Simulation summary

r²SCAN on HSE06 geometries run on β-N4Si3, P_Si-H_i pair, charge -1, spin 1/2, about C1 symmetry, nucleus: N with 2 Si at 1.74 Å and 1 P at 1.76 Å, 1.76 Å from the atom with the most spin (remark: this charge is never the stable one; in a test radical the isotropic part was over 25% off the all-electron value) finished: isotropic hyperfine parameter A_iso of ¹⁴N = 3.57 MHz, axial part b of the ¹⁴N hyperfine interaction (A∥ = a_iso + 2b) = 2.79 MHz